DFT results

## La₃RuZn₂ in P4/mmm, #123, -2.4% isotropic strain within the (001) plane
r²SCAN results
frequency of the lowest Γ-point optical mode (negative values denote imaginary frequencies): 43.15 1/cm

## Cu₄ZrS₄ in I-42m, #121, -0.8% isotropic strain within the (110) plane
r²SCAN results
lattice parameter a: 5.540 Å
lattice constant c: 10.66 Å
mass per unit volume: 4.810 g/cm3
average distance from each atom to its closest neighbor: 2.310 Å
minimum distance from Zr to its nearest neighbors: 2.395 Å
first-shell Zr bond distance (max.): 2.404 Å

## CaScNi₂Al₄ in Amm2, #38, lattice fixed to that of YScNi₂Al₄
HSE results
calculated band gap Eg: 0.0 eV

## SnPbTi₂O₆ in P4mm, #99
MACE-MPA-0+D3(BJ) (machine-learned potential) results
frequency of the lowest Γ-point optical mode (negative values denote imaginary frequencies): 30.73 1/cm